| Crystal | Space group | Functional | Remark | Result |
|---|---|---|---|---|
| intermetallic MgPt6Cd | #225 | DFT-PBE | - | E_form -0.37 eV atom⁻¹ |
| 4H polytype of SiC containing 10^18.35 Al dopant atoms/cm³ after 1600 °C growth in a 10^−4 bar hydrogen ambient with anion share 1 followed by annealing at 1600 °C | - | Our DFT code (r2SCAN) | hydrogen from H2 or its compound with the anion, whichever gives it the lower chemical potential | log₁₀(p/cm⁻³) 17.71; log₁₀ of the solute saturation concentration in cm⁻³ 20.07; thermodynamic supersaturation -1.19 eV |
| MgCu4Sn-type NdMgNi4 | - | DFT-r2SCAN | 4f moments left out | maximum local magnetic moment 0.22 μB; magnetic polarization J 0.09 T; magnitude of the spin polarization at the Fermi level 49 %; energy of the lowest non-ferromagnetic order relative to the ferromagnetic state 6 meV per magnetic atom |
| MoS2 with Nb impurities at 10^20.32 cm⁻³, grown at 1100 °C under conditions corresponding to 0.85 on a scale from anion-poor (0) to anion-rich (1) | - | VASP (PBEsol) | in holes, at the solubility limit | log₁₀(doping limit/cm⁻³) 20.98 |